Task: estimate the r2SCAN result for tetragonal Zr-Mn-Rh compound ZrMnRh2 in P4/mmm, #123.
Answer: net moment 1.18 μB per atom